First-principles data

HSE06 run on I-42d ZnGeAs2(101)/I-42d MgSiAs2(101) junction, fit 2 (remark: not checked against measurements) finished: valence band discontinuity ΔE_v (positive if higher in the film) = 0.62 eV, conduction band discontinuity ΔE_c (positive if higher in the film) = -0.08 eV
r2SCAN+rVV10 with HSE06 band edges run on P6_3mc GaN(11-20)/P-4m2 AlGaAs2(112) [zincblende (110)] junction finished: valence band discontinuity ΔE_v (positive if higher in the film) = -1.32 eV, conduction band discontinuity ΔE_c (positive if higher in the film) = 0.13 eV
r2SCAN+rVV10 with HSE06 band edges run on I4/m CsAgO(100)/Pmc2_1 AlGaN2(010) [wurtzite (10-10)] junction finished: valence band discontinuity ΔE_v (positive if higher in the film) = 1.28 eV, conduction band discontinuity ΔE_c (positive if higher in the film) = -0.38 eV
r2SCAN+rVV10 run on P-4m2 Ga2AsP(100) [zincblende (110)] on F-43m ZnSe(110) (remark: not checked against measurements) finished: valence band discontinuity ΔE_v (positive if higher in the film) = 0.65 eV, conduction band discontinuity ΔE_c (positive if higher in the film) = 0.26 eV
r2SCAN+rVV10 with HSE06 band edges run on P4/nmm SnO(001) on Fm-3m SrS(100) finished: valence band discontinuity ΔE_v (positive if higher in the film) = 0.98 eV, conduction band discontinuity ΔE_c (positive if higher in the film) = -2.19 eV
r2SCAN+rVV10 with HSE06 band edges run on P4_2/nmc HfO2(101)/Fm-3m PbF2(111) junction finished: valence band discontinuity ΔE_v (positive if higher in the film) = -0.01 eV
r2SCAN+rVV10 with HSE06 band edges run on C2/c CaAl4O7(100) on P42/mnm NiF2(101) finished: valence band discontinuity ΔE_v (positive if higher in the film) = 0.37 eV, conduction band discontinuity ΔE_c (positive if higher in the film) = 0.26 eV
r2SCAN+rVV10 with HSE06 band edges run on I4/mcm KInTe2(110)/P2/c LuTaO4(11-1) junction finished: valence band discontinuity ΔE_v (positive if higher in the film) = 3.82 eV, conduction band discontinuity ΔE_c (positive if higher in the film) = -0.28 eV
r2SCAN+rVV10 with HSE06 band edges run on P2_12_12_1 BaGeO3(001)/P4_2/mnm GeO2(100) junction finished: valence band discontinuity ΔE_v (positive if higher in the film) = -0.82 eV, conduction band discontinuity ΔE_c (positive if higher in the film) = 0.94 eV
r2SCAN+rVV10 with dielectric-dependent hybrid r2SCAN band edges run on Fd-3m Si(110) on P-4m2 AlInP2(112) [zincblende (110)], fit 2 (remark: not checked against measurements) finished: valence band discontinuity ΔE_v (positive if higher in the film) = 0.52 eV, conduction band discontinuity ΔE_c (positive if higher in the film) = -0.74 eV
r2SCAN+rVV10 with HSE06 band edges run on I-42d ZnSnAs2(110) on F-43m GaSb(110) (remark: not checked against measurements) finished: valence band discontinuity ΔE_v (positive if higher in the film) = -0.47 eV, conduction band discontinuity ΔE_c (positive if higher in the film) = -0.44 eV
r2SCAN+rVV10 with HSE06 band edges run on F-43m AlP(110)/Pnma YF3(010) junction finished: valence band discontinuity ΔE_v (positive if higher in the film) = 5.66 eV, conduction band discontinuity ΔE_c (positive if higher in the film) = -2.39 eV
HSE06 run on P-4m2 AlGaAs2(112) [zincblende (110)] on P-4m2 InGaP2(112) [zincblende (110)], fit 2 (remark: not checked against measurements) finished: valence band discontinuity ΔE_v (positive if higher in the film) = 0.14 eV, conduction band discontinuity ΔE_c (positive if higher in the film) = 0.11 eV
r2SCAN+rVV10 with HSE06 band edges run on I-42d ZnGeAs2(101)/I-42d ZnGeP2(101) junction, fit 2 (remark: not checked against measurements) finished: valence band discontinuity ΔE_v (positive if higher in the film) = 0.53 eV, conduction band discontinuity ΔE_c (positive if higher in the film) = -0.32 eV
r2SCAN+rVV10 with HSE06 band edges run on F-43m ZnSe(110)/R-3c AlF3(10-14) junction finished: valence band discontinuity ΔE_v (positive if higher in the film) = 6.42 eV, conduction band discontinuity ΔE_c (positive if higher in the film) = -1.98 eV
r2SCAN+rVV10 with HSE06 band edges run on Pnma Ca2GeO4(100) on I4/mmm Bi2O2Se(112) finished: valence band discontinuity ΔE_v (positive if higher in the film) = -2.02 eV
r2SCAN+rVV10 with HSE06 band edges run on R-3m Ba3P2O8(0001) on Pnma LaFeO3(110) finished: valence band discontinuity ΔE_v (positive if higher in the film) = -0.71 eV, conduction band discontinuity ΔE_c (positive if higher in the film) = 2.69 eV
r2SCAN+rVV10 run on I-42d AgAlTe2(103) on I-42d AgGaTe2(103), fit 3 (remark: not checked against measurements) finished: valence band discontinuity ΔE_v (positive if higher in the film) = -0.26 eV, conduction band discontinuity ΔE_c (positive if higher in the film) = 0.71 eV
HSE06 run on I-42d MgSiAs2(100)/I-42d MgGeP2(100) junction, fit 2 (remark: not checked against measurements) finished: valence band discontinuity ΔE_v (positive if higher in the film) = 0.32 eV, conduction band discontinuity ΔE_c (positive if higher in the film) = -0.01 eV
r2SCAN+rVV10 with HSE06 band edges run on P-4m2 HgCdTe2(100) [zincblende (110)] on I4/mmm Ba2ZrS4(001) finished: valence band discontinuity ΔE_v (positive if higher in the film) = 1.01 eV, conduction band discontinuity ΔE_c (positive if higher in the film) = 0.08 eV
r2SCAN+rVV10 with HSE06 band edges run on Fm-3m HfO2(111)/P-3m1 Li2CeP2(0001) junction finished: valence band discontinuity ΔE_v (positive if higher in the film) = -3.51 eV, conduction band discontinuity ΔE_c (positive if higher in the film) = 0.48 eV
r2SCAN+rVV10 with HSE06 band edges run on C2/m SrBi2O4(100)/I-42d CuGaTe2(110) junction finished: valence band discontinuity ΔE_v (positive if higher in the film) = -2.65 eV, conduction band discontinuity ΔE_c (positive if higher in the film) = -0.31 eV
r2SCAN+rVV10 with HSE06 band edges run on Fd-3m Si(100)/Pnma Sr2Si(100) junction finished: valence band discontinuity ΔE_v (positive if higher in the film) = -0.20 eV, conduction band discontinuity ΔE_c (positive if higher in the film) = 0.12 eV
r2SCAN+rVV10 with HSE06 band edges run on I4_1/amd TaBO4(100)/I-42d ZnGeAs2(101) junction finished: valence band discontinuity ΔE_v (positive if higher in the film) = -4.15 eV, conduction band discontinuity ΔE_c (positive if higher in the film) = 0.12 eV